DFT results

r²SCAN+rVV10 predicts that a vacuum-separated ZrO₂ (111) slab containing 6 cation planes and constructed from the non-centrosymmetric orthorhombic structure (space group Pca2_1) (polar axis c, with 1 × (OH⁻ added on the positive face and H⁺ added on the negative face), doped with 1 Ti for Zr per 46 Å² cell, dopants in the outermost cation layer at the polarization's positive face) (remark: not checked against measurements; sensitive to the arrangement of H) has a doping-induced change in the vacuum level difference (positive polar surface minus negative polar surface) of 0.10 eV.